DFT results

formula  space group  functional  result
triclinic C14H26Cu2N4O10  P-1, triclinic  r2SCAN+rVV10  N 2p orbital occupancy per atom 3.9; N 2p-band center vs. VBM (occupied states) -6.06 eV; H 1s orbital occupancy per atom 0.5; H 1s-band center vs. VBM (occupied states) -6.22 eV; Cu 3d orbital occupancy per atom 9.3; Cu 3d-band center vs. VBM (occupied states) -2.17 eV
hexagonal MgAg6Al  P-6m2, hexagonal  r²SCAN  Ag 4d orbital occupancy per atom 9.8; Ag 4d-band center vs. EF (occupied states) -5.26 eV; Al 3p orbital occupancy per atom 2.8; Al 3p-band center vs. EF (occupied states) -3.35 eV
TaNb5Te12  C2/m  r2SCAN+rVV10  Ta 5d orbital occupancy per atom 4.0; Ta 5d-band center vs. EF (occupied states) -2.85 eV; Nb 4d orbital occupancy per atom 4.3; Nb 4d-band center vs. EF (occupied states) -2.61 eV; Te 5s orbital occupancy per atom 1.8; Te 5s-band center vs. EF (occupied states) -11.50 eV
monoclinic Ag3MgF6  P21/c, monoclinic  r²SCAN  Ag 4d orbital occupancy per atom 9.7; Ag 4d-band center vs. VBM (occupied states) -1.42 eV; F 2p orbital occupancy per atom 5.7; F 2p-band center vs. VBM (occupied states) -3.83 eV
tetragonal Ti2CrCoIr2Ga2  P-4m2, tetragonal  r²SCAN  Ti 3d orbital occupancy per atom 2.9; Ti 3d-band center vs. EF (occupied states) -2.65 eV; Cr 3d orbital occupancy per atom 5.1; Cr 3d-band center vs. EF (occupied states) -2.51 eV; Co 3d orbital occupancy per atom 7.8; Co 3d-band center vs. EF (occupied states) -2.22 eV
orthorhombic Y3Ag4Al4  Immm, orthorhombic  r²SCAN  Y 4d orbital occupancy per atom 2.1; Y 4d-band center vs. EF (occupied states) -2.02 eV; Ag 4d orbital occupancy per atom 9.7; Ag 4d-band center vs. EF (occupied states) -5.34 eV; Al 3p orbital occupancy per atom 2.5; Al 3p-band center vs. EF (occupied states) -2.33 eV
tetragonal FeCoGaAl  I-4m2, tetragonal  r²SCAN  Fe 3d orbital occupancy per atom 6.9; Fe 3d-band center vs. EF (occupied states) -2.48 eV; Co 3d orbital occupancy per atom 8.0; Co 3d-band center vs. EF (occupied states) -1.98 eV; Ga 4s orbital occupancy per atom 1.0; Ga 4s-band center vs. EF (occupied states) -8.00 eV
cubic Ni3Al7  Im-3m, cubic  r²SCAN  Ni 3d orbital occupancy per atom 8.9; Ni 3d-band center vs. EF (occupied states) -2.56 eV; Al 3p orbital occupancy per atom 2.2; Al 3p-band center vs. EF (occupied states) -3.90 eV
tetragonal CsHBr2  I4/mcm, tetragonal  r2SCAN+rVV10  Cs 5p orbital occupancy per atom 6.0; Cs 5p-band center vs. VBM (occupied states) -6.30 eV; H 1s orbital occupancy per atom 0.6; H 1s-band center vs. VBM (occupied states) -4.34 eV; Br 4p orbital occupancy per atom 5.5; Br 4p-band center vs. VBM (occupied states) -0.80 eV
orthorhombic HfNbAs  Pnma, orthorhombic  r²SCAN  Hf 5d orbital occupancy per atom 3.1; Hf 5d-band center vs. EF (occupied states) -2.78 eV; Nb 4d orbital occupancy per atom 4.4; Nb 4d-band center vs. EF (occupied states) -2.62 eV; As 4s orbital occupancy per atom 1.4; As 4s-band center vs. EF (occupied states) -12.67 eV
tetragonal V2ZnAl  P4/mmm, tetragonal  r²SCAN  V 3d orbital occupancy per atom 4.1; V 3d-band center vs. EF (occupied states) -1.85 eV; Zn 3d orbital occupancy per atom 9.9; Zn 3d-band center vs. EF (occupied states) -7.53 eV; Al 3p orbital occupancy per atom 2.5; Al 3p-band center vs. EF (occupied states) -3.89 eV
tetragonal Cu5Ga2Al  I4/mmm, tetragonal  r²SCAN  Al 3p orbital occupancy per atom 2.8; Al 3p-band center vs. EF (occupied states) -4.08 eV
monoclinic ErBiCl6  C2, monoclinic  r2SCAN+rVV10  Er 5d orbital occupancy per atom 1.7; Bi 6s orbital occupancy per atom 2.0; Bi 6s-band center vs. VBM (occupied states) -8.60 eV; Bi 6p orbital occupancy per atom 1.8; Cl 3p orbital occupancy per atom 5.4; Cl 3p-band center vs. VBM (occupied states) -1.62 eV
cubic V6AlAs  Pm-3, cubic  r²SCAN  V 3d orbital occupancy per atom 4.0; V 3d-band center vs. EF (occupied states) -1.44 eV; Al 3p orbital occupancy per atom 2.6; Al 3p-band center vs. EF (occupied states) -2.54 eV; As 4s orbital occupancy per atom 1.5; As 4s-band center vs. EF (occupied states) -12.47 eV
hexagonal BaIn2Sn3  P6/mmm, hexagonal  r²SCAN  Ba 5p orbital occupancy per atom 6.0; Ba 5p-band center vs. EF (occupied states) -14.65 eV; In 5s orbital occupancy per atom 1.5; In 5s-band center vs. EF (occupied states) -4.75 eV; In 5p orbital occupancy per atom 1.9; In 5p-band center vs. EF (occupied states) -3.56 eV
C18H24N6NiS4  C2  r2SCAN+rVV10  C 2p orbital occupancy per atom 2.8; C 2p-band center vs. VBM (occupied states) -5.86 eV; S 3p orbital occupancy per atom 4.0; S 3p-band center vs. VBM (occupied states) -3.50 eV
cubic Fe3NiSi  P213, cubic  r²SCAN  Fe 3d orbital occupancy per atom 6.7; Fe 3d-band center vs. EF (occupied states) -2.93 eV; Ni 3d orbital occupancy per atom 8.9; Ni 3d-band center vs. EF (occupied states) -2.73 eV; Si 3p orbital occupancy per atom 3.4; Si 3p-band center vs. EF (occupied states) -4.70 eV
orthorhombic VW14Mo  Cmmm, orthorhombic  r²SCAN  V 3d orbital occupancy per atom 3.8; V 3d-band center vs. EF (occupied states) -1.99 eV; W 5d orbital occupancy per atom 4.9; W 5d-band center vs. EF (occupied states) -3.14 eV; Mo 4d orbital occupancy per atom 5.2; Mo 4d-band center vs. EF (occupied states) -3.08 eV
orthorhombic BaZn2O3  Immm, orthorhombic  r²SCAN  Ba 5p orbital occupancy per atom 5.9; Ba 5p-band center vs. VBM (occupied states) -11.62 eV; Zn 3d orbital occupancy per atom 9.9; Zn 3d-band center vs. VBM (occupied states) -5.14 eV; O 2p orbital occupancy per atom 5.4; O 2p-band center vs. VBM (occupied states) -2.59 eV
monoclinic K2Ag2TeO6  C2/m, monoclinic  r²SCAN  Te 5p orbital occupancy per atom 1.2; Te 5p-band center vs. VBM (occupied states) -5.68 eV; O 2p orbital occupancy per atom 5.0; O 2p-band center vs. VBM (occupied states) -2.92 eV
monoclinic MgPd4Sb  C2/m, monoclinic  r²SCAN  Pd 4d orbital occupancy per atom 9.5; Pd 4d-band center vs. EF (occupied states) -2.81 eV; Sb 5s orbital occupancy per atom 1.6; Sb 5s-band center vs. EF (occupied states) -10.17 eV; Sb 5p orbital occupancy per atom 3.4; Sb 5p-band center vs. EF (occupied states) -4.48 eV
orthorhombic CsYbCoO3  Cmcm, orthorhombic  r2SCAN+U  Cs 5p orbital occupancy per atom 5.9; Cs 5p-band center vs. VBM (occupied states) -8.39 eV; Yb 5d orbital occupancy per atom 1.3; Yb 5d-band center vs. VBM (occupied states) -3.55 eV; Yb 4f orbital occupancy per atom 13.1; Yb 4f-band center vs. VBM (occupied states) -1.65 eV
monoclinic Rb6HCl2F3  C2/m, monoclinic  r2SCAN+rVV10  F 2p orbital occupancy per atom 5.8; F 2p-band center vs. VBM (occupied states) -3.14 eV
hexagonal DyPt4In4  P63/mmc, hexagonal  r²SCAN  Dy 5d orbital occupancy per atom 2.1; Dy 5d-band center vs. EF (occupied states) -2.97 eV; Pt 5d orbital occupancy per atom 9.0; Pt 5d-band center vs. EF (occupied states) -3.37 eV; In 5s orbital occupancy per atom 1.1; In 5s-band center vs. EF (occupied states) -6.25 eV